[HSE06@PBE] monoclinic indium monoselenide [C2/m]: theoretical band gap = 1.1 eV [lab value: InSe (phase not stated): band gap 1.23 eV (single crystal, 298 K, indirect)]
[PBE+U] CrSn₉O₂₀ (chromium tin oxide) [C2/m]: lattice parameter a = 14.58 angstrom, b = 6.778 angstrom, c lattice constant = 7.503 angstrom, β (conventional cell) = 92.50 °